Crystal & System & Theory & Remark & Result \\
\hline
CCHCHCHC(a) → CHCHC(a) + CHC(a) at the Si-terminated Mo3Si(110) surface & - & optB88-vdW//rev-vdW-DF2 & the same calculation in rev-vdW-DF2 missed its lab check & transition-state energy relative to the adsorbed reactant 1.30 eV \\
IrO(CH2CHCHCH2)* → IrO* + CH2CHCHCH2* on Ir(111) & - & RPBE//rev-vdW-DF2 & - & transition-state energy relative to the adsorbed reactant 0.57 eV \\
loss of one H atom from adsorbed CH2C(O)CHC to the Mo(110) surface, leaving CHC(O)CHC* and H* & - & rev-vdW-DF2 & this method missed its lab check & transition-state energy relative to the adsorbed reactant 0.81 eV \\
the reaction CF4* → CF3* + F* on Rh(211) & - & r2SCAN+rVV10//rev-vdW-DF2 & the same calculation in rev-vdW-DF2 missed its lab check; the energy of spin polarization is rev-vdW-DF2's; may be too high, as its change with spin is borrowed; the slab's lower magnetic state isn't used & transition-state energy relative to the adsorbed reactant 1.83 eV; energy of the activated complex relative to the reactant in the gas phase 1.55 eV \\
loss of one H atom from adsorbed CCHCHCHCHC to the Ru(10-11) surface, leaving CCHCHCCHC* and H* & - & r2SCAN+rVV10//rev-vdW-DF2 & the same calculation in rev-vdW-DF2 missed its lab check & transition-state energy relative to the adsorbed reactant 0.26 eV \\
Ta(NH)I* → TaI* + NH* on the N-terminated ε-TaN(10-11) surface & - & r2SCAN+rVV10//rev-vdW-DF2 & the same calculation in rev-vdW-DF2 missed its lab check; the saddle has no imaginary mode on a rigid slab & transition-state energy relative to the adsorbed reactant 0.91 eV \\
the reaction TiI4* → TiI3* + I* on Al-terminated γ-TiAl(110) & - & RPBE//rev-vdW-DF2 & may include the slab's own magnetism; an adsorbed state has a lower form, perhaps behind a barrier; DFT didn't follow the whole path & transition-state energy relative to the adsorbed reactant 0.22 eV \\
loss of one Br atom from adsorbed BHBr2 to the W(110) surface, leaving BHBr* and Br* & - & optB88-vdW//rev-vdW-DF2 & the same calculation in rev-vdW-DF2 missed its lab check & transition-state energy relative to the adsorbed reactant 0.06 eV; energy of the activated complex relative to the reactant in the gas phase -2.63 eV \\
reaction Ni(CH3CH(CH2)CH3)(tmeda)Cl* → Ni(CH3C(CH2)CH3)(tmeda)Cl* + H* on Al/Ni-terminated NiAl(110) & tmeda: tetramethylethylenediamine & r2SCAN+rVV10//rev-vdW-DF2 & the same calculation in rev-vdW-DF2 missed its lab check & transition-state energy relative to the adsorbed reactant 1.36 eV \\
cyclo[CH(SiH2)CHCHCHCH]* to cyclo[CH(SiH)CHCHCHCH]* + H* over Ni-terminated δ-Ni2Si(100) (axes b < a < c) & - & r2SCAN+rVV10//rev-vdW-DF2 & the same calculation in rev-vdW-DF2 missed its lab check & transition-state energy relative to the adsorbed reactant 0.22 eV \\
COH_ads → CO_ads + H_ads on silicon-terminated Mo5Si3(110) & - & optB88-vdW//rev-vdW-DF2 & the same calculation in rev-vdW-DF2 missed its lab check & transition-state energy relative to the adsorbed reactant 1.05 eV \\
CH2C(CH2)NH_ads → CH2C(CH2)N_ads + H_ads on aluminum-terminated theta-phase CuAl2(001) & - & RPBE//rev-vdW-DF2 & the surface itself rearranges & transition-state energy relative to the adsorbed reactant 1.55 eV \\